crystal  system  theory  remark  piezoelectric coefficient e33 [C/m2]  piezoelectric coefficient e31 [C/m2]  piezoelectric coefficient e15 [C/m2]  thin-film piezoelectric stress constant e31,f (clamped) [C/m2]
wurtzite-structure Al₀.₆₇Sc₀.₃₃N with 8.33% of its cation sites occupied by Y  (0001) film, biaxial strain ε = +1%, one Al₂₈Sc₁₆Y₄N₄₈ quasirandom cell, no domain walls  DFT-r2SCAN  not checked against measurements  2.84  -0.71  -0.19  -2.76
zinc- and silicon-codoped wurtzite AlN, with 8.33% and 8.33% of cation sites occupied, respectively  (0001) film, biaxial strain ε = +2%, one Al₄₀Zn₄Si₄N₄₈ quasirandom cell, no domain walls  DFT (LDA)  not checked against measurements  1.97  -0.52  -0.23  -1.22